Calculated properties

Ag1 Ba1 Zn6 in P4/mmm by PET-OMat-S (machine-learned potential) -> energy of formation -0.10 eV per atom
SrYAl4 in I-4m2 by OFR2 -> energy of formation -0.32 eV per atom
ordered In0.25Ga0.75As0.25Sb0.75 in P3m1 by DFT-PBEsol -> energy of formation -0.10 eV per atom
Co4 Ge1 In3 in Pmmm by PET-OMat-S (machine-learned potential) -> energy of formation 0.08 eV per atom
silicon dioxide in I4/m by SevenNet-0+D3(BJ) (machine-learned potential) -> energy of formation -2.68 eV per atom [experiment: SiO2 (α quartz, P3121): formation enthalpy -910 kJ/mol (298 K)]
Cu1 In1 Y1 in I4mm by PET-OMAD-S (machine-learned potential) -> energy of formation -0.27 eV per atom
Al5 Pt1 Ti2 in Cmmm by DFT-PBEsol -> energy of formation -0.65 eV per atom
ordered GdCuGe0.5Sn0.5 in P-6m2 by DFT-r2SCAN -> energy of formation -0.63 eV per atom
Ir1 W7 in C2/m by AM05 (remark: doubtful: it includes the strain energy of another functional's geometry) -> energy of formation 0.08 eV per atom
Cl4 Hg1 In2 Pb1 in C2/m by optB88-vdW (remark: doubtful: it includes the strain energy of another functional's geometry) -> energy of formation -1.04 eV per atom
Li1 Pt1 Si1 Y1 in F-43m by DFT-r2SCAN -> energy of formation -0.88 eV per atom
Cu2 Mn1 Ni1 in I4/mmm by vdW-DF-cx (remark: doubtful: it includes the strain energy of another functional's geometry) -> energy of formation 0.04 eV per atom
La3 O8 Y1 in Cm by MACE-MPA-0 (machine-learned potential) -> energy of formation -3.11 eV per atom
Bi2 Sn2 Te5 in P-3m1 by rSCAN (remark: doubtful: it includes the strain energy of another functional's geometry) -> energy of formation -0.26 eV per atom
Li2ThBr2I4 in C2/m by DFT-r2SCAN -> energy of formation -1.67 eV per atom
Ba1 K2 O2 in P-3m1 by BEEF-vdW -> energy of formation -1.69 eV per atom
In3GaP2As2 in Cm by DFT-PBEsol -> energy of formation -0.22 eV per atom
Cu1 Ni1 Sc1 Zn1 in F-43m by DFT-r2SCAN -> energy of formation -0.32 eV per atom
ordered Mg0.25Zn0.75Se0.5Te0.5 in P3m1 by vdW-DF-cx -> energy of formation -0.55 eV per atom
Ge7 S1 Te6 in R-3m by SevenNet-0 (machine-learned potential) -> energy of formation -0.11 eV per atom
BaPtInSn2 in Imm2 by r2SCAN+SOC (remark: doubtful: it includes the strain energy of another functional's geometry) -> energy of formation -0.72 eV per atom
Cs1 Ge1 Sb1 in P3m1 by WC -> energy of formation -0.37 eV per atom
Cs2RbWBr6 in Fm-3m by r2SCAN+D3(BJ) -> energy of formation -1.42 eV per atom
Cu1 La1 Lu2 in P4mm by WC -> energy of formation -0.01 eV per atom